crystal	symmetry	case	theory	remark	result
paraguanajuatite (bismuth(III) selenide)	-	nanosheet, 3-layer slab	r2SCAN+D3(BJ)	-	average electron effective mass 0.12 m₀
monoclinic molybdenum ditelluride	-	nanosheet, 2-layer slab	DFT-r2SCAN	-	DOS within ~0.2 eV of E$_{F}$ 0.247 states/eV per atom
aluminum oxide (Al$_{2}$O$_{3}$)	R3m	neutral $\mathrm{V_{O}}$ (site 3 of 3), Al-rich limit, 35-atom supercell	RPBE	doubtful: it includes the strain energy of another functional's geometry	E$_{f}$ 1.63 eV
GeNiPtSi	Pmn2$_{1}$	-	DFT-PBEsol	-	a 3.554 Å; unit cell dimension b 5.428 Å; c-axis length 5.863 Å; density ρ 10.41 g cm⁻³; average nearest-neighbor distance 2.369 Å; shortest interatomic distance d$_{min}$ 2.333 Å